First-principles data

crystal & system & functional & remark & water coverage [H2O per nm²] \\
\hline
(10-10) surface of wurtzite (P63mc) AlN & with water at a chemical potential of -1.0 eV from a free molecule's energy at 0 K, lowest termination found & r2SCAN+rVV10 & not checked against measurements & 13.0 \\